We ran r2SCAN (VASP, relaxed) on wide sample 6 of an amorphous Ti<sub>0.50</sub>Si<sub>0.50</sub> contact on Si with Se at interstitial site 1 of the film (neighbours: 1 Ti, 7 Si) and found that its segregation energy from the bulk is -1.51 eV, its shift of the electron barrier is -0.0995 eV and its volume added by the dopant is 24.5 Å³.

When a-Ti<sub>0.50</sub>(Si,Ge)0.50/Si<sub>0.5</sub>Ge<sub>0.5</sub> (wide contact sample 2, dopant: S on Ge, plane 3, site 5, NN: 1 Ge, 3 Si) is calculated with PET-MAD (a learned potential, unrelaxed), the segregation energy from the bulk is -0.29 eV.

When a-Ti<sub>0.33</sub>Si<sub>0.67</sub>/Si (contact sample 1, dopant: B_Si, plane 3, site 1, NN: 4 Si) is calculated with r2SCAN (VASP, relaxed), the segregation energy from the bulk is -0.39 eV, the shift of the electron barrier is 0.385 eV and the volume added by the dopant is -14.1 Å³.

We ran r2SCAN (VASP, relaxed) on Ga for Ge in plane 4 (site 4, with 2 Ge and 2 Si as neighbours) at a contact of amorphous Ti0.50(Si,Ge)0.50 on Si0.5Ge0.5, sample 1 and found that its segregation energy from the bulk is -0.403 eV, its shift of the electron barrier is 0.818 eV and its volume added by the dopant is -0.975 Å³.

We ran PET-MAD (a learned potential, unrelaxed) on Se for Ge in plane 1 (site 3, with 4 Ti, 2 Ge and 1 Si as neighbours) at a contact of amorphous Ti0.50(Si,Ge)0.50 on Si0.5Ge0.5, sample 4 and found that its segregation energy from the bulk is -1.31 eV.

We ran r2SCAN (VASP, relaxed) on B_Si at the a-Ti<sub>0.50</sub>(Si,Ge)0.50/Si<sub>0.5</sub>Ge<sub>0.5</sub> contact (sample 6, plane 1, site 3, nearest neighbours: 4 Ti, 2 Si) and found that its segregation energy from the bulk is 0.151 eV, its shift of the electron barrier is 0.114 eV and its volume added by the dopant is -7.00 Å³.

When Ga for Si in plane 5 (site 1, with 4 Si as neighbours) at a contact of amorphous Ti0.50Si0.50 on Si, sample 3 is calculated with r2SCAN (VASP, relaxed), the segregation energy from the bulk is -0.73 eV, the shift of the electron barrier is 0.912 eV and the volume added by the dopant is 0.994 Å³.

We ran HSE06 + spin-orbit coupling on S for Si in plane 4 (site 6, with 4 Si as neighbours) at a contact of amorphous Ti0.50Si0.50 on Si, wide sample 8 and found that its segregation energy from the bulk is -1.63 eV and its shift of the electron barrier is -0.460 eV.

When the Al-on-Ge defect in atomic layer 5 (site 3, next to 3 Ge and 1 Si atoms) of the Si<sub>0.5</sub>Ge<sub>0.5</sub>/amorphous Ti<sub>0.50</sub>(Si,Ge)0.50 junction, sample 9 is calculated with r2SCAN (VASP, relaxed, k points: 4), the segregation energy from the bulk is -0.269 eV, the shift of the electron barrier is 0.956 eV and the volume added by the dopant is -0.551 Å³.

When a-Ti<sub>0.50</sub>Si<sub>0.50</sub>/Si (contact sample 26, dopant: As_Si, plane 3, site 4, NN: 4 Si) is calculated with HSE06 + spin-orbit coupling, the segregation energy from the bulk is -0.409 eV and the shift of the electron barrier is -0.250 eV.

We ran r2SCAN (VASP, relaxed) on the P dopant occupying Si site 1 in layer 3 of an amorphous Ti<sub>0.33</sub>(Si,Ge)0.67 contact to Si<sub>0.5</sub>Ge<sub>0.5</sub> (1 Ge and 3 Si nearest neighbors, sample 3) and found that its segregation energy from the bulk is -0.654 eV, its shift of the electron barrier is -0.765 eV and its volume added by the dopant is -3.08 Å³.

We ran r2SCAN (VASP, relaxed, force limit: 0.01, spin orbit: False) on Sn for Si in the film (site 3, with 7 Ti and 3 Si as neighbours) at a contact of amorphous Ti0.50Si0.50 on Si, sample 14 and found that its segregation energy from the bulk is 0.42 eV, its shift of the electron barrier is 0.101 eV and its volume added by the dopant is 6.75 Å³.

When the As dopant occupying Si site 2 in layer 4 of an amorphous Ti<sub>0.50</sub>(Si,Ge)0.50 contact to Si<sub>0.5</sub>Ge<sub>0.5</sub> (1 Ge and 3 Si nearest neighbors, sample 9) is calculated with r2SCAN (VASP, relaxed, k points: 4), the segregation energy from the bulk is -0.247 eV, the shift of the electron barrier is -0.544 eV and the volume added by the dopant is 4.89 Å³.

We ran PET-MAD (a learned potential, unrelaxed) on the C-on-Ge defect in atomic layer 4 (site 3, next to 2 Ge and 2 Si atoms) of the Si<sub>0.5</sub>Ge<sub>0.5</sub>/amorphous Ti<sub>0.50</sub>(Si,Ge)0.50 junction, sample 22 and found that its segregation energy from the bulk is 0.159 eV.

When the In dopant occupying Si site 4 in plane 3 of an amorphous Ti<sub>0.50</sub>Si<sub>0.50</sub> contact to Si (1 Ti and 4 Si nearest neighbors, sample 1) is calculated with r2SCAN (VASP, relaxed, k points: 4, spin orbit: False), the segregation energy from the bulk is -1.46 eV, the shift of the electron barrier is 0.276 eV and the volume added by the dopant is 10.7 Å³.